First-principles data

1. amorphous InGaZnO_x (In/Ga/Zn molar ratio 10/1/1), Ga atom (bonded to 5 O; 2.81 Å from the defect) at interstitial H (charge -1; as a hydroxyl; nearest metals In at 2.6 Å, Ga at 2.6 Å, Ga at 2.8 Å, In at 2.8 Å and In at 3.1 Å): HSE06 on r2SCAN geometries (remark: such values missed their lab check; a learned potential made the glass; it may ionize in a larger cell; metals trap two of the electrons, and in HSE06 such forms are almost never as stable as charge +1; includes a lasting rearrangement of the glass) ⁷¹Ga quadrupolar coupling constant C_Q 15.3 MHz